First-principles data

| compound | method | remark | top zone-centre optical mode [cm-1] |
|---|---|---|---|
| elpasolite Cs<sub>2</sub>LiLuCl<sub>6</sub> | DFT (PBE) | without LO-TO splitting | 269 |